r²SCAN+rVV10 predicts that a neutral Te atom on P's site in GaP(110) clean surface (periodic surface cell, 1.25 nm²) has a Bader charge of the Te atom (in the top atomic layer) of -0.50 e, a Bader charge of the Te atom (in the second atomic layer) of -0.54 e, a Bader charge of the Te atom (in the third atomic layer) of -0.58 e, a Bader charge of the Te atom (in the fourth atomic layer) of -0.56 e and a Bader charge of the Te atom (in the sixth atomic layer) of -0.56 e.